Calculated properties

r²SCAN predicts that Li10B14O25Cl2 (F23) (remark: signs depend on the cell's orientation) has an electro-optic tensor element r41 of -0.39 pm/V.

r²SCAN with spin–orbit coupling predicts that positive charge carriers (holes) in Sc2S3 (C2/c) has a thermopower at 600 K for a doping level of 1e+18 cm⁻³ of 605 uV/K, a thermopower at 600 K for a doping level of 1e+19 cm⁻³ of 410 uV/K, a thermopower at 600 K for a doping level of 1e+20 cm⁻³ of 240 uV/K and a thermopower at 600 K for a doping level of 1e+21 cm⁻³ of 129 uV/K.

r²SCAN gives chalcopyrite ZnSnP2 (I-42d) a position of the strongest Raman peak of 305 cm⁻¹, an area percentage of the strongest Raman peak of 62, a scattering efficiency of the most intense Raman band of 8900 ×10⁻⁹ per cm per sr, a total Raman scattering efficiency of 14000 ×10⁻⁹ per cm per sr and a directionally averaged high-frequency permittivity of 10.56. In the lab, ZnSnP2 (I-42d) shows an electronic permittivity of 8.08 (chalcopyrite, 300 K).

r²SCAN+rVV10 predicts that CuOsCl6 (C2/m) (at 300 K) has a lattice thermal conductivity of 2.7 W m-1 K-1, an isotopically pure κ_ph of 2.7 W m-1 K-1, a polycrystalline lattice thermal conductivity (100 nm grain size) of 2.0 W m-1 K-1, a thermal diffusivity of the lattice of 1.6 mm²/s, a constant-volume volumetric heat capacity ρc_v of 1.68 MJ/(m³ K) and a heat-capacity-weighted anharmonic linewidth (% of frequency) of 2.7.

r²SCAN+rVV10 predicts that CdSc2Se4 (Fd-3m) has a highest phonon frequency ω_max of 304 cm⁻¹, an average phonon wavenumber of 153 cm⁻¹, a first-moment Debye temperature of 293 K, a width of the largest phonon bandgap of 12 cm⁻¹, an energy of zero-point lattice vibrations of 28.5 meV per atom and a constant-volume specific heat capacity at 298 K of 0.319 J/g·K.

r²SCAN gives full-Heusler Ru2VGa an average on-site force constant of Ru of 238 N/m, an average on-site force constant of V of 156 N/m and an average on-site force constant of Ga of 182 N/m.

r²SCAN+rVV10 and r²SCAN gives SrCa2BiN (P4/mmm) a Fröhlich coupling constant α for electrons of 0.620, a polaronic binding energy of a conduction electron of 22 meV, a m*_pol (electron) of 0.18 m_0, a hole Fröhlich coupling constant of 0.618, a hole polaron stabilization energy of 21 meV and an effective mass of the hole polaron of 0.21 m_0.

r²SCAN predicts that SrZr(PO4)2 (P-1) (at 300 K) has a median mean free path of heat-carrying phonons of 12 nm, a median speed of heat-carrying phonons of 3.0 km s⁻¹ and a thermal-conductivity-weighted median phonon lifetime of 4.1 ps.

r²SCAN with spin–orbit coupling predicts that perovskite SrTaO2N (I4/mcm) (remark: The undoped crystal's own electrons and holes change the coefficient by 10 μV/K or more up to 10¹⁸ per cm³ at 900 K, and the second set's often at heavier doping and lower temperature too. Those values hang on the gap, and on giving electrons and holes the same relaxation time. r2SCAN usually makes a gap too narrow. HSE06 gives these bands a gap of 1.94 eV) has an intrinsic conductivity normalised by the relaxation time τ at 600 K of 0.00015 ×10¹⁸ per Ω m s and an intrinsic conductivity normalised by the relaxation time τ at 900 K of 0.013 ×10¹⁸ per Ω m s.

r²SCAN+rVV10 predicts that CuIn5Se8 (P-42m) has a √⟨u²⟩ per Cartesian component for Cu at 0 K of 0.058 Å, a √⟨u²⟩ per Cartesian component for In at 0 K of 0.043 Å and a √⟨u²⟩ per Cartesian component for Se at 0 K of 0.046 Å.

r²SCAN gives chalcopyrite Ga0.5Al0.5P (at 300 K) a median mean free path of heat-carrying phonons of 850 nm, a median speed of heat-carrying phonons of 3.7 km s⁻¹ and a thermal-conductivity-weighted median phonon lifetime of 230 ps.

r²SCAN predicts that MgZn2CrN4 (Pmn21) has an RMS atomic displacement (Cr, a axis, 298 K) of 0.056 Å, an rms displacement u_rms of Cr along [010] at T = 298 K of 0.057 Å, a √⟨u_c²⟩ of Cr at 298 K of 0.058 Å, an RMS atomic displacement (N, a axis, 298 K) of 0.074 Å, an rms displacement u_rms of N along [010] at T = 298 K of 0.074 Å and a √⟨u_c²⟩ of N at 298 K of 0.075 Å.

r²SCAN+rVV10 gives NiPS3 (R-3) (at 300 K) an a-axis phonon thermal conductivity κ_ph of 12 W m-1 K-1, a LTC along the b-axis of 12 W m-1 K-1 and a lattice thermal conductivity along [001] of 1.8 W m-1 K-1.

r²SCAN with spin–orbit coupling gives electrons in Cs2AgTaS4 (Fddd) a thermopower at room temperature for a doping level of 1e+18 cm⁻³ of -648 uV/K, a thermopower at room temperature for a doping level of 1e+19 cm⁻³ of -450 uV/K, a thermopower at room temperature for a doping level of 1e+20 cm⁻³ of -259 uV/K and a thermopower at room temperature for a doping level of 1e+21 cm⁻³ of -94 uV/K.

r²SCAN gives MgTi2O5 (C2/c) (at 600 K) a frequency at which the normalised accumulated lattice thermal conductivity reaches 50% of 96 cm⁻¹ and a frequency at which the normalised accumulated lattice thermal conductivity reaches 90% of 312 cm⁻¹.

r²SCAN predicts that Cs2Sr2(CO3)3 (I213) (remark: signs depend on the cell's orientation) has a second-order NLO tensor element d14 of 0.03 pm/V.